Crystal, Symmetry, Case, Functional, Remark, Result
the reaction HBr* → Br* + H* on Mo(111), -, -, RPBE//rev-vdW-DF2, the saddle is mainly another motion than the bond's breaking, energy barrier for the surface reaction from the adsorbed initial state 0.02 eV; TS energy vs. gas-phase reactant -0.04 eV
β-Ga₂O₃ (4̄01) twin boundary, -, -, r2SCAN, -, "largest interstitial site radius, taken to the nearest atomic centre rather than the atom's surface 2.15 Å"
CH₂CH₂OH* → CH₂CHOH* + H* on Co(0001), -, -, r²SCAN+rVV10//rev-vdW-DF2, the same calculation in rev-vdW-DF2 missed its lab check, energy barrier for the surface reaction from the adsorbed initial state 0.39 eV
amorphous phase of In-Ga-Zn-O with 2:1:1 cation stoichiometry, -, "O atom (bonded to 2 In and 1 Ga; 2.11 Å from the defect) at interstitial H (charge -1; as a hydroxyl; nearest metals Zn at 2.4 Å, Ga at 2.9 Å, In at 2.9 Å, In at 2.9 Å and In at 3.0 Å)", HSE06 on r²SCAN geometries, "such values missed their lab check; a learned potential made the glass; it may ionize in a larger cell; metals trap two of the electrons, and in HSE06 such forms are almost never as stable as charge +1", NQCC C_Q for ¹⁷O 4.63 MHz
"freestanding (001)-oriented HfO₂ thin film 2 cation layers thick, cut from the ferroelectric orthorhombic Pca2_1 phase", -, "polar axis c, in-plane lattice relaxed, with areas as cut, bare, faces named by its polarization as cut", r²SCAN+rVV10, "not checked against measurements; the film left that phase as it relaxed, and what it became depends on the search", ⟨d_bond⟩ in cation layer 1 from the P+ face 2.043 Å; ⟨d_bond⟩ in cation layer 2 from the P+ face 2.043 Å
amorphous Si3N4, -, "one Kr atom, at one cell's bottleneck, in a ring of 5 Si and 5 N atoms, centred 1.68 Å from the nearest atom of the undisturbed glass, closest contact Kr to Si 2.39 Å, at the transition state", r²SCAN+rVV10, a learned potential made the glass; bonds of the glass change; a lower path may be missing, QTAIM charge of Kr -0.07 e; displacement of the most displaced atom of the amorphous host 1.37 Å; energy cost of deforming the glass 3.77 eV; strain energy still stored in the matrix after removal of the gas species 2.03 eV
O-vacancy center near the dielectric/semiconductor interface of HfO₂/SiO₂/s-Si₀.₅Ge₀.₅(001) (strained to Si), -, "0.1 Å into the amorphous SiO2 from interface 1, the upper (001) face of Si0.5Ge0.5 against SiO2, at a site bonded to 2 Si", HSE06, one site in one model; one charge is only metastable; this method missed its lab check, 0/-1 trap level above the Si₀.₅Ge₀.₅ valence band edge 2.74 eV; distance below the Si₀.₅Ge₀.₅ CBM of the Fermi level at which charge states 0 and -1 have equal formation energy -2.01 eV; thermodynamic charge-state transition energy (0/-1) measured from the valence band top of amorphous SiO₂ 7.23 eV; energy from the 0/-1 transition level up to the amorphous SiO₂ CBM 0.25 eV; thermodynamic charge-state transition energy (0/-1) measured from the valence band top of amorphous HfO₂ 6.45 eV; energy from the 0/-1 transition level up to the amorphous HfO₂ CBM -0.89 eV
Σ9 (221)[1-10] symmetric tilt grain boundary in diamond-cubic C, -, -, r2SCAN, not checked against measurements, W_sep 7.58 J/m2
In₂Ir, Fddd, "r2SCAN structure, axes a < b < c", PBEsol + Boltzmann transport with a constant mean free path, the same calculation in r2SCAN missed its lab check, "295 K ordinary Hall coeff. (low field, B along a, − for electrons, + for holes) -0.822 ×10⁻¹⁰ m³/C; ordinary RH (B ∥ b, B → 0, 295 K) 3.88 ×10⁻¹⁰ m³/C; normal Hall coefficient at 295 K in a weak magnetic field parallel to c (negative for n-type conduction) 0.562 ×10⁻¹⁰ m³/C; ordinary RH at 295 K (low-field limit, directional average, negative if electron-like) 1.21 ×10⁻¹⁰ m³/C"
Heusler GeLiPd₂, Fm3̄m, r2SCAN structure, r²SCAN + Boltzmann transport with a constant mean free path, "this method missed its lab check; the lattice has imaginary phonons at 295 K in one or more functionals; the bands' parts of the mean Hall coefficient nearly cancel, so unequal scattering could change even its sign", low-field Hall coefficient R0 at T = 295 K 0.012 ×10⁻¹⁰ m³/C
gas-phase dissociation Si(nBu)Cl3⁻ → SiCl3⁻ + nBu, -, -, ωB97M-V//ωB97X-D3(BJ), not checked against measurements, 0 K dissociation energy 1.21 eV
amorphous InGaZnO₄ generated with a cooling rate of 270 K/ps, -, "O atom (bonded to 2 In and 1 Ga; 3.37 Å from the defect) at interstitial H (charge -1; as H on metal; nearest metals Zn at 1.6 Å, In at 1.8 Å, Zn at 3.0 Å, Ga at 3.2 Å and In at 3.3 Å)", HSE06 on r²SCAN geometries, such values missed their lab check; a learned potential made the glass; usually not the lowest form at this charge; includes a lasting rearrangement of the glass, NQCC C_Q for ¹⁷O 6.17 MHz
short-circuited Ru(0001)/wurtzite Al₀.₈₆Sc₀.₁₄N(0001)/Ru(0001) capacitor, -, "8 cation planes thick, ordered alloy with zigzag chains of the rarer cation, hcp Ru strained to fit the film, abrupt single-domain model", PBEsol on r²SCAN+rVV10 geometries, the same calculation in HSE06 missed its lab check, n-type Schottky barrier with polarisation pointing away from the interface 1.60 eV; n-type SBH (polarization into the interface) 1.92 eV; Φp (P pointing away from the interface) 1.78 eV; EF − EV at the interface that the polarisation points towards 1.47 eV
amorphous In-Ga-Zn oxide (In:Ga:Zn = 2:1:3), -, "Zn atom (bonded to 4 O; 3.91 Å from the defect) at interstitial H (charge -1; as a hydroxyl; nearest metals Ga at 2.4 Å, Zn at 2.5 Å, Zn at 2.5 Å, In at 2.5 Å and Zn at 2.6 Å)", LAK on r²SCAN geometries, "such values missed their lab check; a learned potential made the glass; it may ionize in a larger cell; metals trap two of the electrons, and in HSE06 such forms are almost never as stable as charge +1; includes a lasting rearrangement of the glass", ⁶⁷Zn quadrupolar coupling constant C_Q 17.6 MHz
gadolinium-doped tetragonal HfO₂ (space group P42/nmc) with Gd on 12.5% of its cation sites and compensating vacancies on 3.12% of its O sites, -, "clamped to the polar phase's (001) plane at +2% biaxial strain, in its own lowest orientation, one quasi-random Hf28Gd4O62 cell", r²SCAN+rVV10, "this method missed its lab check; the tetragonal cell is distorted, and is tetragonal only on average", "average low-frequency dielectric constant at constant strain 23.7; static permittivity normal to the film at fixed strain, with its fourfold axis in the film's plane 26.1; smallest eigenvalue of the static εr tensor at zero strain change 18.6; intermediate principal low-frequency dielectric constant at constant strain, ionic plus electronic 24.9; largest principal static dielectric constant at fixed strain 27.6"
sinoite (N₂OSi₂), -, "point defect Mo_Si, with the pure elements as reservoirs", r²SCAN with HSE06 band edges, not checked against measurements, defect formation energy E^f for a mid-gap Fermi level 4.62 eV; lowest-formation-energy charge state at midgap 0.00 e